First-principles data

Crystal & Symmetry & Case & Theory & Remark & Electron band mass [mₑ] \\
\hline
BeCd$_{2}$ZnSe$_{4}$ (beryllium cadmium zinc selenide) & Pm & (100) biaxial strain, ε$_{∥}$ = +1.5%, ε$_{⊥}$ = 0 & PBE+D3 & - & 0.10 \\
BaSrZr$_{2}$O$_{6}$ (barium strontium zirconium oxide) & Amm2 & - & PBEsol & - & 0.54 \\
orthorhombic lanthanum dititanate & Cmc2$_{1}$ & (001) biaxial strain, ε$_{∥}$ = +3%, ε$_{⊥}$ = 0 & PBEsol & - & 1.66 \\
ordered AlP$_{0.5}$As$_{0.5}$ & Cm & - & LDA & doubtful & 0.32 \\
Cs$_{2}$Ag$_{2}$TiS$_{4}$ (cesium silver titanium sulfide) & P4$_{2}$/mcm & - & LDA & - & 0.75 \\
Suzuki-type MnNa$_{6}$Cl$_{8}$ & - & -1.5% axial strain in the [110] direction & PBEsol & doubtful & 6.82 \\
GaBP$_{2}$ & P3m1 & - & PBEsol & doubtful: the gap is so narrow that the bands may be inverted & 0.32 \\
ordered AlSe$_{0.75}$S$_{0.25}$ & P3m1 & - & r2SCAN+D4 & - & 0.50 \\